Computed values

Compound, Symmetry, System, Functional, Result
Al4CoPt2Ag, "Cmmm, No. 65", -, r²SCAN, density 9.842 g/cm³; average nearest-neighbour interatomic distance 2.575 Å; unit cell dimension a 6.335 Å; unit-cell edge length b 8.478 Å; unit cell dimension c 4.178 Å; mean distance d_avg of the 12 nearest atoms from the Ag site 2.783 Å
Mg4CdBeS6, P2/m, -, MACE-MPA-0 (machine-learned potential), VRH shear modulus G 30.30 GPa; Young's modulus E in the Hill approximation 70.47 GPa; VRH Poisson's ratio 0.163; longitudinal wave speed c_L in a polycrystal 4.870 km s⁻¹; v_t (polycrystal) 3.091 km s⁻¹; Debye temperature from elastic constants 386.6 K
C26H10F4S4, "P2_1/c, No. 14", at 1 GPa, HSE06+D3(BJ), calculated energy gap 2.64 eV
AlNi2Cu5, C2/m, -, r²SCAN, electronic DOS in a window of about ±0.2 eV centered on the Fermi energy 0.381 states/eV per atom